{"formula": "monoclinic ZrO2", "sg": "P21/c", "case": "N on O's site next to Ta on Zr's site, charge -1, spin 1/2, on the O site with 4 Zr at a mean 2.21 Å, about C1 symmetry, nucleus: Zr with 6 O at 2.08 to 2.29 Å and 1 N at 2.12 Å, 3.93 Å from the atom with the most spin", "xc": "DFT-HSE06", "remark": "not checked against measurements; the sign means little, as η is near 1", "quadrupole coupling eQVzz/h of ⁹¹Zr [MHz]": 30.4, "field-gradient asymmetry η": 0.99}